First-principles data

DFT (PBEsol) gives strontium chromium silicide (Sr<sub>5</sub>Cr<sub>5</sub>Si<sub>6</sub>) (Cm) (same cell size and shape as Sr<sub>5</sub>Mo<sub>5</sub>Si<sub>6</sub>) (remark: doubtful) a magnetic moment of 0.25 μB/atom.
DFT (PBE) gives manganese cobalt nickel antimonide (Mn<sub>2</sub>CoNiSb<sub>2</sub>) (R3m) a magnetic moment of 1.17 μB/atom.
DFT (PBEsol) predicts that Nb2ZrTiO8 (Pmm2) has a magnetic moment of 0.04 μB/atom.
DFT (r2SCAN) gives an atomically thin sheet of copper nickel oxide (CuNiO<sub>4</sub>) (strained +3% along both in-plane axes) a magnetic moment of 0.17 μB/atom.